GGA-PBEsol run on praseodymium hexaboride (Pm-3m) finished: total magnetic moment per atom = 0.33 μ_B/atom
LDA run on BiTeCl (P63mc), +2% biaxial strain in the (0001) plane finished: atomic volume = 30.9 Å³/atom
GGA-PBE run on CoNiSi2 (Pmc2_1), under an applied pressure of 9 GPa finished: lattice parameter a = 3.038 Å, b = 5.768 Å, lattice constant c = 5.212 Å, ρ = 6.320 g/cm³, average nearest-neighbor distance ⟨dNN⟩ = 2.252 Å, shortest bond length from Ni to its first coordination sphere = 2.275 Å
PBE0@PBE run on In4Se3S (P3m1), ε_biax = +2.4% in the (0001) plane, all other strains zero finished: calculated lowest direct bandgap = 0.827 eV
SevenNet-0 (machine-learned potential) run on In2GeSiO7 (Cm), (001) plane strained biaxially by -1% finished: atomic volume = 12.8 Å³/atom
GGA-PBEsol run on ScPb2TaO6 (Pmm2), (001) plane strained biaxially by -2% finished: atomic volume = 13.3 Å³/atom
WC run on CsCu2F3 (Cmcm) (remark: doubtful) finished: reciprocal of the direction-averaged inverse hole effective mass = 3.511 m₀
r²SCAN run on NaSrHg2 (Fm-3m) finished: DOS within ~0.2 eV of EF = 0.825 states/eV per atom, average vF = 5.833 10⁵ m/s
GGA-PBEsol run on silicon dioxide (Pccn) finished: electron effective mass = 0.51 m₀ [lab value: SiO2 (amorphous): electron mass = 0.5 m_e (film, tunnelling effective mass, thermally grown thin oxide, Fowler-Nordheim tunnelling)]
GGA-PBE run on In2TeS (Fmmm), sheared by +1.2% between the [100] and [010] axes finished: strain energy Es = 0.143 meV per atom, τ_shear = 0.084 GPa
WC run on ZnPtF6 (R-3), +0.5% uniaxial deformation along [11-20] (remark: doubtful) finished: electron effective mass = 3.39 m₀
GGA-PBEsol run on TiTaNbN3 (P3m1) finished: DOS within ~0.2 eV of EF = 0.415 states/eV per atom